Task: estimate the r2SCAN result for a neutral Mo monovacancy in V3Mo (Fm-3m, no. 225) (supercell size: 32 atoms, chemical potential limit: V-rich).
Answer: defect formation energy 3.3 eV

Q: What does HSE06 give for a neutral Al vacancy (site 2 of 3) in Ga3Al3As5Sb (Pm) (24-atom cell, from the pure elements) (remark: doubtful: it includes the strain energy of another functional's geometry)?
A: The defect formation energy is 3.3 eV.